## HfSn2PtS8 (space group C2/m)
PBEsol results
VRH shear modulus G: 26.63 GPa
VRH Young's modulus: 65.65 GPa
Poisson's ratio (Voigt–Reuss–Hill average): 0.233
polycrystalline longitudinal elastic wave velocity vl: 3.757 km/s
shear sound speed (polycrystalline): 2.217 km/s

## SnCu2Cl6 (space group R-3, rhombohedral)
LDA results
calculated band gap: 0.76 eV

## GaCuSe2 (space group P3m1, trigonal), on the lattice of CuInSe2
r2SCAN+SOC results
electronic density of states near the Fermi level (within about 0.2 eV): 0.183 states/eV per atom

## La2PtPdP2 (space group P-6m2)
SevenNet-l3i5 (machine-learned potential) results
E_f: -1.37 eV/atom

## dhcp Au, started as P63/mmc
GAM results
remark: doubtful
mean Fermi velocity ⟨vF⟩: 13.63 10⁵ m/s
structural energy difference ΔE relative to the fcc phase: 2.59 meV atom⁻¹

## RuTiSr2O6 (space group Fm-3m, cubic)
TM results
total magnetic moment per atom: 0.20 μ_B/atom

## Al2ZnCu5 (space group Cmmm, orthorhombic)
LDA results
remark: doubtful: it includes the strain energy of another functional's geometry
E_f: -0.19 eV/atom

## AuPd2Hf (space group I4/mmm, tetragonal)
r2SCAN results
remark: without LO-TO splitting
highest optical phonon frequency at Γ: 177 cm^-1